Simulation summary

Compound; Space group; System; Method; Remark; Result; measured
MgHfF6; R-3; -; r²SCAN; -; cell volume per atom 15.0 Å^3/atom; -
AgZnGaS3; Cm; -; r2SCAN+rVV10; -; "lattice thermal conductivity κa at 300 K from r2SCAN BTE calculations 2.84 W/(m K); lattice contribution to the thermal conductivity along b at 300 K (Boltzmann transport, r2SCAN meta-GGA) 3.63 W/(m K); lattice contribution to the c-axis thermal conductivity at 300 K from Boltzmann transport theory at the r2SCAN level 2.70 W/(m K); phonon MFP at 50% of cumulative κL at 300 K from the Boltzmann transport equation with r2SCAN 58.1 nm; average LTC at 300 K excluding isotope scattering, from r2SCAN Boltzmann transport calculations 3.09 W/(m K); four-phonon scattering rate of heat-carrying phonons normalized to their total rate at 300 K (Boltzmann equation, r2SCAN functional) 27.1 %"; -
double perovskite LiLa2TaO6; -; -; r²SCAN; -; magnetic moment per atom 0.00 μB per atom; -
KZnScTe3; Cmcm; -; r²SCAN; -; bulk elastic modulus 23 GPa; -
Sc2Ti2O7; C2/m; -; r2SCAN+U+rVV10; -; bulk elastic modulus 146 GPa; -
wurtzite CdS; P63mc; -; Boltzmann equation in r2SCAN; -; "relative coherence contribution to the lattice thermal conductivity at 300 K (BTE, r2SCAN) 0.30 %; ratio of maximum to minimum directional lattice thermal conductivity at 300 K from the Boltzmann transport equation with the r2SCAN functional 1.09; 300 K lattice thermal conductivity (LTC) in the lowest-κ direction from r2SCAN Boltzmann transport calculations 12.95 W/(m K); average phonon linewidth-to-frequency ratio at 300 K from the Boltzmann transport equation with r2SCAN 0.77 %; isotropic average of the lattice thermal conductivity at 300 K at the r2SCAN level 13.3 W/(m K)"; thermal conductivity 0.2 W/(cm K) (300 K)
MgZnTeSe; R3m; -; r2SCAN+rVV10; -; magnetic moment per atom 0.00 μB per atom; -
delafossite CuGaO2; R-3m; temperature: 300; r²SCAN; -; lattice contribution to the c-axis thermal conductivity at 300 K from Boltzmann transport theory at the r2SCAN level 42.76 W/(m K); -
BeZnSi2As4; I-4; -; HSE; -; calculated bandgap 1.76 eV; -
LiTa2Se4; P-3m1; -; r2SCAN+rVV10; -; bulk elastic modulus 58 GPa; -
chalcopyrite BeSnAs2; I-42d; -; r²SCAN; without LO-TO splitting; highest-frequency Γ mode without LO–TO splitting 516 cm⁻¹; -
In5Se5Br; Pmn21; -; r²SCAN; -; "lattice thermal conductivity κa at 300 K from r2SCAN BTE calculations 0.63 W/(m K); lattice contribution to the thermal conductivity along b at 300 K (Boltzmann transport, r2SCAN meta-GGA) 0.37 W/(m K); lattice contribution to the c-axis thermal conductivity at 300 K from Boltzmann transport theory at the r2SCAN level 0.30 W/(m K); phonon MFP at 50% of cumulative κL at 300 K from the Boltzmann transport equation with r2SCAN 3.5 nm; average LTC at 300 K excluding isotope scattering, from r2SCAN Boltzmann transport calculations 0.43 W/(m K); four-phonon scattering rate of heat-carrying phonons normalized to their total rate at 300 K (Boltzmann equation, r2SCAN functional) 22.0 %"; -
sodium orthotitanate; P-1; (011) facet; r²SCAN; -; ionization energy 4.52 eV; -
HgZnSn2Sb4; I-4; -; r2SCAN+rVV10; -; "ρ 6.30 g/cm3; energy relative to competing phases 26 meV atom⁻¹; cohesive energy of the solid 2.59 eV atom⁻¹; total DOS at the Fermi energy 0.003 per eV per atom"; -
CaPbZr2O6; P1; -; Meep, on r2SCAN with the gap of HSE06; -; efficiency of one zone of a flat lens at a wavelength of 532 nm 40.1 %; -
Zn3BeTe4; I-42m; temperature: 300; Boltzmann equation in r2SCAN+rVV10; -; "average κ_lat (r2SCAN+vdW, 300 K) 15.8 W/(m K); 300 K lattice thermal conductivity (LTC) in the lowest-κ direction from r2SCAN Boltzmann transport calculations 15.17 W/(m K); ratio of maximum to minimum directional lattice thermal conductivity at 300 K from the Boltzmann transport equation with the r2SCAN functional 1.07; average phonon linewidth-to-frequency ratio at 300 K from the Boltzmann transport equation with r2SCAN 0.69 %; relative coherence contribution to the lattice thermal conductivity at 300 K (BTE, r2SCAN) 0.56 %"; -
Hf3GeN; Cmcm; -; the bands' velocities (r2SCAN, with PBEsol's spin-orbit correction); -; plasma energy ħω_p calculated with r2SCAN, including any SOC shift 3.27 eV; -
Ca4ZnO5; I4; -; Boltzmann equation in the hybrid HSE06; -; average fractional linewidth Γ/ω at T = 300 K from the HSE06 phonon BTE 13.53 %; -
ZnBeS2; R3m; -; r²SCAN; -; magnetic moment per atom 0.00 μB per atom; -
C11b Hf2Cu; -; (116) facet; r²SCAN; -; surface energy per unit area 2.17 J/m2; -
Re2N; P63/mmc; -; r²SCAN; -; "G 209 GPa; elastic modulus (E) 538 GPa"; -
ScGa7N8; Cm; -; r²SCAN; -; formation enthalpy -0.77 eV atom⁻¹; -
Co2Al3; I4/mmm; (107) facet; r²SCAN; -; work function Φ 4.39 eV; -
Sc2HfSe4; Cmmm; -; r²SCAN; -; line resistivity at 8 nm linewidth and 300 K (square cross-section, r2SCAN) 58.6 μΩ·cm; -